- AuTlS2 (P4/mbm), Co substituting for Au, 1 in 8: HSE06 (remark: doubtful: it includes the strain energy of another functional's geometry) substitution energy -0.98 eV
- KNi2Sb2P2 (Immm), (100) surface, 15.7 Å film: PBEsol calculated band gap 0.00 eV
- tetragonal ordered Sn0.5Ge0.5O2 (I41md, No. 109): HSE06 calculated widest gap near the Fermi level 3.165 eV, calculated gap between filled and empty levels 3.165 eV
- trigonal BaCa2Br6 (P-31m, No. 162), (11-20) surface, 7.4-Å-thick slab: PBEsol electron affinity 2.38 eV
- monoclinic BaAg2VSe2S2 (C2, No. 5): PBEsol magnetic moment 0.13 μB/atom
- trigonal Pt5S5Se3Te2 (P3m1, No. 156): optB88-vdW density of states within about 0.4 eV of the Fermi level 0.282 states/eV per atom
- vacancy-ordered double perovskite cesium hexabromotellurate, neutral missing cesium atom, 36-site supercell: LDA (remark: doubtful: the moment doesn't fit the electron count, so bands are partly filled on this k-mesh) net spin moment of the cell 0.760 μB, largest spin moment on one atom 0.029 μB
- rhombohedral Ca3MgO8 (R-3, No. 148): SevenNet-l3i5 (machine-learned potential) bulk modulus 81 GPa
- tetragonal RbMg4Sb3 (P4/mmm, No. 123), neutral missing rubidium atom, 32-atom host supercell, chemical potentials taken from the elemental phases: PBEsol+D3(BJ) (remark: doubtful: it includes the strain energy of another functional's geometry) formation energy 3.11 eV
- Li3IrO4 (P-1), neutral O vacancy (next to 1 Ir and 5 Li), 32-atom cell: HSE06 calculated widest gap near the Fermi level 0.635 eV, calculated gap between filled and empty levels 0.000 eV
- tetragonal GeS2 (germanium(IV) sulfide) (I-42d, No. 122), antimony on the germanium site, substitution level 1/16: r2SCAN net spin moment of the cell 1 μB, largest spin moment on one atom 0.126 μB
- tetragonal PtAu2Zn (P4mm, No. 99), aluminum on the zinc site, 12.5% Al substitution: r2SCAN density of states within about 0.4 eV of the Fermi level 0.295 states/eV per atom
- monoclinic W9Sn2Pt16 (C2/m, No. 12), mid pair: PBEsol density of states within about 0.4 eV of the Fermi level 0.624 states/eV per atom, interaction energy of the pair (negative for attraction) 0.100 eV
- orthorhombic Ti3Sn (Cmcm, No. 63), (110) surface, 10.0-Å-thick slab: HSE06 calculated band gap 0.00 eV
- Zr3CuAl3Ge2 (P-62m): r2SCAN+SOC density of states within about 0.4 eV of the Fermi level 0.331 states/eV per atom
- trigonal HfSnSe2Te2 (P3m1, No. 156): r2SCAN+D3(BJ) density of states within about 0.4 eV of the Fermi level 0.166 states/eV per atom
- CoPtZn2 (Fm-3m), (110) surface, 8.3 Å film: PBEsol surface energy 1.76 J/m2
- orthorhombic In6Ga4As3P3Sb4 (C222, No. 21): PET-OMat-S (machine-learned potential) shear modulus (Hill average) 27.09 GPa, Young's modulus (Hill average) 68.49 GPa, highest zone-centre vibration of the computed cell 294.8 cm⁻¹, energy of mixing from In3Ga2As3Sb2 and In3Ga2P3Sb2 in the I-4m2 structure -0.010 meV/atom, Poisson's ratio (Hill average) 0.264, Vickers hardness (empirical estimate) 4.091 GPa
- orthorhombic Mn2Fe2Co3Ni9 (Pmm2, No. 25), palladium on the nickel site (site 9 of 9), 11.1% Pd substitution: PBEsol density of states within about 0.4 eV of the Fermi level 1.031 states/eV per atom, spin polarisation near the Fermi level -12.48 %, net spin moment of the cell 20.92 μB, largest spin moment on one atom 2.983 μB
- alpha-TeO2 (P41212), Br substituting for O, 1 in 16: r2SCAN net spin moment of the cell 1 μB
- tetragonal Hf2AuSi2 (P4/mbm, No. 127): MACE-MPA-0 (machine-learned potential) shear modulus (Hill average) 46.86 GPa, Young's modulus (Hill average) 126.0 GPa, elastic constant C11 143.0 GPa, elastic constant C12 125.9 GPa, elastic constant C13 123.6 GPa, elastic constant C33 195.9 GPa
- orthorhombic Fe3O4 (ferrosoferric oxide) (Amm2, No. 38): v2-sregTM density of states within about 0.4 eV of the Fermi level 0.395 states/eV per atom, largest spin moment on one atom 3.721 μB [expt.: Fe3O4 (Fd-3m): ordered moment 3.82 μB (single crystal, for Fe, 298 K, A (tetrahedral) site, 1.2% Ti, room temperature uncertain)]
- hexagonal Ti6VSb2 (P-62m, No. 189), neutral interstitial nitrogen, 27-atom host supercell, chemical potentials taken from the elemental phases: LDA (remark: doubtful: it includes the strain energy of another functional's geometry) formation energy -3.71 eV
- Ni3In (Pm-3m), Fe substituting for In, 1 in 8: PBEsol lattice constant a 3.660 Å, mean distance from the doped site to its 12 nearest neighbours 2.503 Å, change in volume per atom -1.838 %
- MnRh6SiAs3 (P-6m2), neutral Rh vacancy (4-fold site), 33-atom cell: PBEsol density of states within about 0.4 eV of the Fermi level 0.491 states/eV per atom, spin polarisation near the Fermi level -12.38 %, net spin moment of the cell 12.96 μB, largest spin moment on one atom 4.220 μB
- open-framework elemental silicon (Si24), substitutional zinc dopant (site 1 of 3), substitution level 1/60: r2SCAN (remark: doubtful) substitution energy 1.97 eV
- trigonal PdNiCuIn2 (P3m1, No. 156), neutral native palladium interstitial, 30-atom host supercell, chemical potentials taken from the elemental phases: PBEsol formation energy -1.74 eV
- orthorhombic CuNi3Al6 (Amm2, No. 38): r2SCAN density 5.243 g/cm³, mean distance to the nearest neighbour 2.469 Å, lattice constant a 4.221 Å, lattice constant b 4.224 Å, lattice constant c 14.26 Å, mean distance from Ni to its 8 nearest neighbours 2.508 Å
- Ga2AlN3 (P-4m2), neutral Ga vacancy (site 1 of 3), 48-atom cell, from the pure elements: PET-OMat-S (machine-learned potential) (remark: doubtful: the cell, or its vacuum, may be too small for this result) formation energy 6.45 eV
- monoclinic SnZrBr6 (C2/m, No. 12): rVV10 bulk modulus 21 GPa
- monoclinic Ag2In2SeTe3 (C2, No. 5): OFR2 calculated widest gap near the Fermi level 0.237 eV, calculated gap between filled and empty levels 0.237 eV
- orthorhombic IrCoZn6 (Pmm2, No. 25): HSE06 volume 13.4 Å³/atom